First-principles data

| compound | symmetry | functional | magnetic moment [μ_B/atom] |
|---|---|---|---|
| NbVO₄ | #65 | DFT (PBE) | 0.3 |
| Ni₂Fe₃Re₃ | #38 | DFT (PBEsol) | 0.4 |